DFT results

When V substituting for Y in AlB2-type YB2 (space group P6/mmm) (1 in 8) is calculated with hybrid DFT (HSE06), the density of states within about 0.4 eV of the Fermi level is 0.214 states/eV per atom. We ran r2SCAN+SOC on silver on the indium site (site 2 of 3) in GaIn<sub>3</sub>Cu<sub>2</sub> (space group P-4m2) (sublattice concentration 1/12) and found that its density of states within about 0.4 eV of the Fermi level is 0.319 states/eV per atom. We ran hybrid DFT (HSE06) on tin on the silicon site in Cr3Si-type Mo<sub>3</sub>Si (sublattice concentration 1/8) and found that its density of states within about 0.4 eV of the Fermi level is 0.396 states/eV per atom. When MgCa<sub>3</sub>N (space group Pm-3m) is calculated with DFT (LDA), the density of states within about 0.4 eV of the Fermi level is 0.686 states/eV per atom. We ran WC on a neutral Rh vacancy in Y3Rh2AuZn3 (space group P31m) (27-atom cell) and found that its density of states within about 0.4 eV of the Fermi level is 0.633 states/eV per atom. When a neutral Ta-on-Hf antisite (next to 4 C and 2 N) in Hf2Ta2C3N (space group Pmmm) (32-atom cell) is calculated with vdW-DF-cx, the density of states within about 0.4 eV of the Fermi level is 0.255 states/eV per atom. When a neutral copper vacancy (site 2 of 3) in Zn<sub>2</sub>Cu<sub>9</sub>Zr (space group C2/m) (36 atoms/cell) is calculated with DFT (r2SCAN), the density of states within about 0.4 eV of the Fermi level is 0.481 states/eV per atom. We ran r2SCAN+SOC on a neutral palladium vacancy (site 2 of 7) in In<sub>5</sub>Pd<sub>11</sub> (space group P2/m) (32 atoms/cell) and found that its density of states within about 0.4 eV of the Fermi level is 0.357 states/eV per atom. When TiAu2Ga (space group P4/mmm) is calculated with DFT (r2SCAN), the density of states within about 0.4 eV of the Fermi level is 0.511 states/eV per atom, the spin polarisation near the Fermi level is 15.18 % and the largest spin moment on one atom is 0.882 μB. We ran rev-vdW-DF2 on Al<sub>8</sub>Cu<sub>2</sub>IrRu (space group C222) and found that its density of states within about 0.4 eV of the Fermi level is 0.380 states/eV per atom. We ran r2SCAN+D3(BJ)-ATM on Hf3TiSe4Te4 (space group P3m1) and found that its density of states within about 0.4 eV of the Fermi level is 0.303 states/eV per atom. We ran vdW-DF3-opt1 on tungsten on the niobium site (site 3 of 3) in Nb<sub>4</sub>Ti<sub>2</sub>N<sub>3</sub> (space group Cm) (sublattice concentration 1/12) and found that its density of states within about 0.4 eV of the Fermi level is 0.414 states/eV per atom. When InSb-IV (space group Cmcm) is calculated with DFT-PBEsol, the density of states within about 0.4 eV of the Fermi level is 0.381 states/eV per atom. We ran DFT-PBEsol on Pt<sub>14</sub>CoV (space group P4/mmm) and found that its density of states within about 0.4 eV of the Fermi level is 1.234 states/eV per atom, its spin polarisation near the Fermi level is -8.95 % and its largest spin moment on one atom is 2.046 μB. We ran DFT-PBEsol on a neutral cobalt vacancy in Pt<sub>2</sub>CoFe<sub>5</sub> (space group I4/mmm) (32 atoms/cell) and found that its density of states within about 0.4 eV of the Fermi level is 1.166 states/eV per atom, its spin polarisation near the Fermi level is -28.21 %, its net spin moment of the cell is 59.82 μB and its largest spin moment on one atom is 2.703 μB. We ran TM on Sn<sub>12</sub>AuPd<sub>6</sub> (space group R-3) (remark: doubtful) and found that its density of states within about 0.4 eV of the Fermi level is 0.485 states/eV per atom.